Calculated properties

crystal, system, method, remark, ⁸⁹Y isotropic hyperfine coupling constant [MHz], ⁸⁹Y uniaxial hyperfine constant (A∥ − a_iso)/2 [MHz]
cubic Y2O3, "complex of F on the O site and the H interstitial, charge -1, spin 1/2, about C1 symmetry, nucleus: Y with 5 O at 2.20 to 2.34 Å and 1 F at 2.35 Å, with the most spin", DD-PBE0 on HSE06 geometries, "hardly checked against measurements for such a metal; the orbital term is left out, and may be large; the isotropic part lacks core polarization", -54.0, -2.70